Computed values

According to r2SCAN+rVV10, a surface Si atom (bonded to 4 N, and to O of the adsorbate; 1.6 Å below the adsorbate-free surface's top heavy atom) beside intact adsorbed EtOH on amorphous Si3N4 slab with 4.3 F/nm² and 4.3 NH/nm² on its surface (surface coverage 0.86 nm⁻²) (remark: one small patch, and a learned potential made the glass; the surface is metastable, as it has a lower form) has a minimum Si–N bond length of 1.73 Å, a maximum Si–N bond length of 1.85 Å and a d(Si–O_ads) of 1.99 Å.

According to HSE06 on r2SCAN geometries, a Ga atom (bonded to 4 O; 3.55 Å from the defect) at interstitial H (charge -1; as H on metal; nearest metals In at 1.8 Å, In at 2.0 Å, Ga at 2.8 Å, Ga at 2.8 Å and In at 3.2 Å) in amorphous In-Ga mixed oxide with a molar In-to-Ga ratio of 1:5 (remark: such values missed their lab check; a learned potential made the glass; usually not the lowest form at this charge; includes a lasting rearrangement of the glass) has a C_Q (e²qQ/h) of ⁷¹Ga of 8.8 MHz.

According to CCSD(T)//ωB97X-D3(BJ), gaseous Sc(iPr)Cl2 (name: dichloro(isopropyl)scandium) (remark: not checked against measurements) has an IP_vert of 8.82 eV, an adiabatic ionization energy (rearranged cation) of 8.04 eV, a vertical electron affinity (VEA) of 0.65 eV, an electron affinity (adiabatic, anion rearranged) of 1.08 eV and a VDE (rearranged anion) of 1.50 eV.

According to PBEsol, (Si, Ti):HfO2, antipolar orthorhombic Pbca, Si/(all cations) = 3.12%, Ti/(all cations) = 3.12% (zero stress, one Hf30SiTiO64 special quasirandom structure (SQS)) (remark: not checked against measurements) has a minimum pseudocubic lattice parameter of 4.972 Å, a pseudocubic lattice parameter b_pc, with a_pc ≤ b_pc ≤ c_pc of 5.037 Å and a length of the longest pseudocubic cell edge of 5.192 Å.